crystal  space group  functional  calculated energy gap [eV]
Sb2IrAlO6  Pmm2, No. 25  DFT (LDA)  0.0